bare TaN(100) (cubic, distorted), reaction butanal → C4H7O* + H* (by C-H scission, with the H going to the surface's N), cell footprint 1.54 nm² by r2SCAN+rVV10 (remark: its electronic state is in doubt; the ideal slab's distortion is peculiar to this cell) -> H–N separation at the saddle point for the bond that forms 1.22 Å, C–H separation at the saddle point for the bond that breaks 1.48 Å, TS imaginary frequency (lower bound) 1084 cm⁻¹